Calculated properties

ordered Si0.25Ge0.75C in Cm, no. 8
functional: GFN1-xTB (tight binding)
remark: doubtful: it includes the strain energy of another functional's geometry
ΔE_mix vs. P63mc SiC and P63mc GeC: -58.91 meV atom⁻¹